First-principles data

PBEsol on rescaled r²SCAN geometries gives one fluorine atom captured by a single vacancy in Al [Fm-3m, cubic] (remark: not checked against measurements) a log10 of the vacancy concentration per host atom required to trap 50% of the F at 100 °C of -13.2, a log10 of the vacancy concentration per host atom required to trap 50% of the F at 400 °C of -7.5 and a log10 of the vacancy concentration per host atom required to trap 50% of the F at 800 °C of -4.8.